First-principles data

Within HSE06, GaHgTeCl (P3m1, trigonal) is found to have a theoretical band-gap energy of 2.21 eV.
Within r2SCAN, MnZrSi2 (Pbam, orthorhombic) is found to have a Bader partial charge averaged over Zr sites of 1.47 e, a Bader partial charge averaged over Mn sites of 0.08 e and a Bader partial charge averaged over Si sites of -0.78 e.
Within r2SCAN, Ba3CrN4 (Pbca) is found to have an electron effective mass mn* (density of states) of 1.5 m₀, an effective density of states for electrons at T = 300 K of 4.6e+19 per cm³, an energy separation to the next conduction band of 0.00 eV, a valence-band hole effective mass of 11 m₀, a valence-band density-of-states effective mass of 13 m₀ and a 300 K effective density of valence-band states NV of 1.1e+21 per cm³.
C14H15O22S4Sc3 (P-1) was studied in r2SCAN+rVV10, where its O 2p orbital occupancy per atom equals 4.9, its mean energy of the filled oxygen 2p states measured from the valence band edge equals -2.92 eV, its S 3p orbital occupancy per atom equals 1.5 and its mean energy of the filled sulfur 3p states measured from the valence band edge equals -6.60 eV.
Within r2SCAN, PuNaCs2F6 (Fm-3m, cubic) is found to have a nearest-neighbour bond length d(Pu–F) of 2.28 Å, a nearest-neighbour bond length d(Na–F) of 2.31 Å and a nearest-neighbour bond length d(Cs–F) of 3.25 Å.
C10H10CdCl2N2S2 (Fdd2, orthorhombic) was studied in r2SCAN+rVV10, where its E_hull equals 205 meV/atom, its cohesive energy (E_coh) equals 4.64 eV atom⁻¹ and its ρ_calc equals 1.96 g/cm³.
MnCdK2Cl6 (Fm-3m, cubic) was studied in r2SCAN+U+rVV10 shifted to the HSE06 gap, where its n∞ equals 1.74, its electronic part of the relative permittivity (εel) equals 3.04, its real refractive index (589 nm) equals 1.78, its Vd equals 32, its direct absorption edge (α = 1 μm⁻¹) equals 4.59 eV and its theoretical blueshift of the absorption onset from the bandgap equals 1.22 eV.
Within r2SCAN+rVV10, EuTlPS4 (Pnma, orthorhombic) is found to have a slope of Eg versus pressure of -43.6 meV/GPa, a theoretical ∂Eg/∂(ln V) of 1.23 eV, a theoretical direct band gap deformation potential ∂Eg,dir/∂ln V of 1.25 eV, a volume dependence of the magnetic moment, ∂ln m/∂ln V of 0.04 and a bulk modulus B of 28.1 GPa.
KRbSiSeS2 (C2/m, monoclinic) was studied in r2SCAN+rVV10 shifted to the HSE06 gap, where its index of refraction for b-polarized light (589 nm) equals 1.91, its RI at 589 nm (25° from the c axis) equals 2.01 and its refractive index at 589 nm in a direction 12° from the a axis equals 2.06.
Mg6Ba2Si3 (P-62m, hexagonal) was studied in r2SCAN, where its volume-specific absorption cross-section σ_abs/V of a small sphere in H₂O (400–700 nm) equals 12 μm²/μm³ and its volume-specific absorption cross-section σ_abs/V of a small sphere in H₂O (700–1350 nm) equals 4.1 μm²/μm³.
Within r2SCAN+rVV10, YCsGeSe3 (P2_1/m, monoclinic) is found to have a nearest-neighbour bond length d(Ge–Se) of 2.44 Å, a nearest-neighbour bond length d(Y–Se) of 2.82 Å and a nearest-neighbour bond length d(Cs–Se) of 3.59 Å.
RbBi3S5 (Pnma) was studied in r2SCAN+rVV10 shifted to the HSE06 gap, where its n (E ∥ a, λ = 589 nm) equals 3.51, its index of refraction for b-polarized light (589 nm) equals 3.65 and its nc(589 nm) equals 3.53.
Within r2SCAN+rVV10, C12H16N2O4 (P-1, triclinic) is found to have an a-axis hole effective mass of 2.1 m₀.
Within r2SCAN, CuPt4Sr2P3 (P-4m2, tetragonal) is found to have a Pt 5d orbital occupancy per atom of 9.0, an occupied Pt 5d band center relative to the Fermi level of -3.89 eV, a Cu 3d orbital occupancy per atom of 9.8, an occupied Cu 3d band center relative to the Fermi level of -2.77 eV, a P 3p orbital occupancy per atom of 3.8 and an occupied P 3p band center relative to the Fermi level of -4.67 eV.
Within r2SCAN, Fe4ZrP2 (P4_2/mnm, tetragonal) is found to have a ρλ product along the least favorable axis of 19.1 ×10⁻¹⁶ Ω m² and a transport spin polarisation of 23 %.
Within r2SCAN, Ga2Ru3Fe (P4/mmm, tetragonal) is found to have a cell volume per atom of 13.3 A^3/atom.
In2CdF8 (C2/m, monoclinic) was studied in r2SCAN, where its cell volume per atom equals 14.2 A^3/atom.
ZnSr2O3 (C2/c, monoclinic) was studied in r2SCAN, where its electron effective mass mn* (density of states) equals 0.38 m₀, its effective density of states for electrons at T = 300 K equals 5.9e+18 per cm³, its energy separation to the next conduction band equals 0.98 eV, its valence-band hole effective mass equals 3.0 m₀, its valence-band density-of-states effective mass equals 3.9 m₀ and its 300 K effective density of valence-band states NV equals 2e+20 per cm³.
Ba2GeTe5 (Cm) was studied in r2SCAN+rVV10, where its electron effective mass mn* (density of states) equals 0.62 m₀, its effective density of states for electrons at T = 300 K equals 1.2e+19 per cm³, its energy separation to the next conduction band equals 0.60 eV, its valence-band hole effective mass equals 0.28 m₀, its valence-band density-of-states effective mass equals 0.64 m₀ and its 300 K effective density of valence-band states NV equals 1.3e+19 per cm³.
Within r2SCAN, BaLiNaGeS4 (I-4, tetragonal) is found to have a theoretical band-gap energy of 2.85 eV.
GaRhRuHf (F-43m, cubic) was studied in r2SCAN, where its color coordinate L* equals 75, its colour parameter a* equals 1, its CIE 1976 b* coordinate equals 8 and its chroma C* equals 8.
La2SrBr8 (C2/m, monoclinic) was studied in r2SCAN+rVV10, where its nearest-neighbour bond length d(La–Br) equals 2.96 Å and its nearest-neighbour bond length d(Sr–Br) equals 2.99 Å.
Within r2SCAN, 4H-RhBaO3 (P6_3/mmc, hexagonal) is found to have an ε″ (interband, 0.5 eV) of 10, an ε″ (interband, 0.75 eV) of 5.4, an ε″ (interband, 1 eV) of 2.8, an ε″ (interband, 1.25 eV) of 1.7, an ε″ (interband, 1.5 eV) of 1.9 and an ε″ (interband, 2 eV) of 2.5.
Within r2SCAN, YbNi4Au (F-43m) is found to have an unscreened Drude ħω_p of 3.13 eV, a lowest plasmon energy of 9.73 eV, a LSPR quality factor −ε′/ε″ (λ = 633 nm) of 0.43, a solar absorptivity of the opaque material of 36 %, a fraction of daylight transmitted by a 10-nm-thick film of 22 % and an absorptive part ε2 of the interband dielectric function averaged from 800 to 2500 nm of 47.